According to r2SCAN+rVV10, Hg2TcI8 [C2/m] has an average volume per atom of 38.5 Å³/atom.
At the r2SCAN+rVV10 level, NaAm3I8 [R-3m] shows an average volume per atom of 41.7 Å³/atom.